First-principles data

Q: What does r2SCAN meta-GGA give for cubic K2GeBr6 (Fm-3m, #225)?
A: The energy relative to the P4/mnc structure is 4.02 meV/atom.

Task: estimate the WC result for cubic K2SnCl6 (Fm-3m) (remark: doubtful: it includes the strain energy of another functional's geometry).
Answer: energy relative to the P4/mnc structure 5.17 meV/atom